Simulation summary

Q: What does PBEsol give for InCu$_7$O$_4$ (C2/m, #12) (remark: doubtful: the gap is so narrow that the bands may be inverted)?
A: The directionally averaged hole effective mass (harmonic mean) is 1.362 m0.

Task: estimate the SCAN+rVV10 result for MnP-type VS (+0.8% uniaxial strain along [100]).
Answer: DOS within ~0.2 eV of E$_F$ 0.871 states/eV per atom

When P (black phosphorus, orthorhombic, Cmce) is measured, the hole mass is 0.238 m_e (single crystal, cyclotron mass in the a-c plane, field along b).
Task: estimate the SCAN+rVV10 result for P (R-3m, #166).
Answer: directionally averaged hole effective mass (harmonic mean) 1.840 m0

Task: estimate the rev-vdW-DF2 result for HgGaCl$_4$ (P-1, #2).
Answer: cell volume per atom 27 Å³ per atom

Task: estimate the r2SCAN result for CaZrSeO$_6$ (P312, #149) (-0.8% biaxial strain in the (11-20) plane).
Answer: electron band mass 0.57 m0

Task: estimate the rev-vdW-DF2 result for Pb$_5$SiO$_8$ (P-1, #2).
Answer: cell volume per atom 16 Å³ per atom

Task: estimate the HSE06 result for FrCrS$_2$ (R-3m, #166) (spins parallel).
Answer: calculated band-gap energy 2.0 eV

Task: estimate the MACE-MPA-0 (machine-learned potential) result for VAu$_6$Cu (P4/mmm, #123).
Answer: cell volume per atom 17 Å³ per atom